Simulation summary

[r2SCAN+rVV10] Mo₈ReS₁₅ [Cm, monoclinic]: formation energy from the elements = -0.75 eV/atom
[r2SCAN+rVV10] Sr3Ge2Si2Te [I-42m]: crystal density = 4.29 g/cc, energy above the convex hull of competing phases = 62 meV per atom, energy of cohesion = 4.10 eV/atom
[PBEsol] Ru5Si [P-62m], compare: mixture: GGA-PBEsol atomic volume = 13.17 Å³ per atom, E_f (PBEsol) = -0.049 eV/atom
[r²SCAN] Pt₂CoGa [I4/mmm, tetragonal]: shear modulus μ = 81 GPa, modulus of elasticity = 216 GPa
[r2SCAN+rVV10] TlSe₂ [I4̄2d, tetragonal]: crystal density = 6.59 g/cc, energy of cohesion = 2.79 eV/atom
[r²SCAN] Ca₂SnSe₃ [P3̄m1, trigonal]: computed E_gap = 1.66 eV
[r2SCAN+rVV10] KLa₂PTe₂ [P3̄m1, trigonal]: magnetic moment = 0.00 Bohr magnetons per atom
[r²SCAN] TaNbRe2 [Fm-3m]: average volume per atom = 16.2 Å³ per atom
[r2SCAN+rVV10] Cs₁₂Ag₆BiTa₅Te₂₄ [F222, orthorhombic]: formation energy from the elements = -0.75 eV/atom
[PBEsol against the same mixture relaxed again] Mo₃Pd₂₅In₄ [Fm3̄m, cubic], compare: mixture: PBEsol decomposition energy ΔE_decomp (compound minus competing-phase mixture) = 53 meV per atom
[r²SCAN] Na2TlInS4 [P2/m]: shear modulus μ = 27 GPa, modulus of elasticity = 68 GPa
[r²SCAN] NaZr₂TaC₂O₂ [R3̄m, rhombohedral]: average volume per atom = 12.2 Å³ per atom
[r2SCAN+rVV10] Si₅Se [Cmcm, orthorhombic]: bulk modulus B0 = 54 GPa
[r²SCAN] Zn₅I₂O₁₂ [R3̄, rhombohedral]: formation energy from the elements = -1.00 eV/atom
[the RPA on the rivals' mixture (on r2SCAN's orbitals)] Hf3ZrN4 [Pm-3m]: energy above the mixture of competing phases (RPA) = 47 meV per atom
[r2SCAN+U] Mg₃NiO₄ [Pmmn, orthorhombic] (remark: the magnetic order is undecided): maximum local magnetic moment = 1.67 μB, magnetization = 0.00 T, lowest energy among non-FM spin configurations, referenced to FM = 0.0 meV per magnetic atom
[r²SCAN] (104) CaPd₂Ga₂ surface [I4/mmm, tetragonal]: specific surface energy = 1.03 J/m^2
[r²SCAN] Sc₄Hf₄Hg₃PbB₁₂ [P3m1, trigonal]: formation energy from the elements = -0.81 eV/atom
[r2SCAN+rVV10] Ba₂As [P3̄m1, trigonal]: crystal density = 3.67 g/cc, energy above the convex hull of competing phases = 75 meV per atom, energy of cohesion = 3.57 eV/atom, electronic DOS g(EF) = 0.48 per eV per atom
[r²SCAN] Ga₄Ti₇O₁₆ [R3̄m, rhombohedral] (remark: the magnetic order is undecided): maximum local magnetic moment = 0.64 μB, magnetization = 0.04 T, magnitude of the spin polarization at the Fermi level = 3 %, lowest energy among non-FM spin configurations, referenced to FM = -2.8 meV per magnetic atom
[r²SCAN] Ba8Hf6O19(O2) [C2]: crystal density = 7.80 g/cc, energy of cohesion = 6.70 eV/atom
[r²SCAN] Nb₅GaGe₃ [P6₃/mcm, hexagonal], O in an interstitial position: O binding energy (one added atom) = 0.90 eV, ΔV_rel(O_i) = 10.2 Å^3, M_tot(host cell + one O atom) − M_tot(host cell) = 0.00 μB
[band alignment in G0W0 (on r2SCAN's bands)] (010) Mg₃WN₄ surface [Pmn2₁, orthorhombic]: G₀W₀ ionization energy (IE) of the lowest-energy facet = 6.16 eV, electron affinity χ at the G_0W_0 level = 0.85 eV
[r²SCAN] Li₂Cu₂SiTe₃Se [Pnma, orthorhombic]: bulk modulus B0 = 41 GPa
[HSE06] SbAsO₄ [P2₁/c, monoclinic]: formation energy from the elements = -1.21 eV/atom
[r2SCAN+rVV10] LiZr₆BCl₁₂ [R3̄, rhombohedral]: formation energy from the elements = -1.99 eV/atom
[r2SCAN+rVV10] InGaS3 [P3c1]: layer exfoliation energy = 17.2 meV/Å²
[r2SCAN+rVV10] ZnSnClF₃ [R3m, rhombohedral]: average volume per atom = 21.9 Å³ per atom
[HSE06] ZnSiSb₂ [I4̄2d, tetragonal]: computed E_gap = 1.15 eV
[r²SCAN] La₄Pt₆O₁₉ [P3̄m1, trigonal], neutral O vacancy: total magnetic moment change ΔM upon vacancy formation = -0.29 μB
[r2SCAN+U+rVV10] BaNi7Co2O18 [C2/m]: area-weighted mean surface energy from the Wulff construction = 0.72 J/m^2, Wulff area fraction of the main facet family = 43 %, ECS flatness = 3.53, elongation ratio of the Wulff shape = 1.06, formation energy at a particle size of 5 nm = -0.874 eV/atom
[r²SCAN] (0001) CaLaGaGeTe₂ surface [R3̄m, rhombohedral]: workfunction = 5.86 eV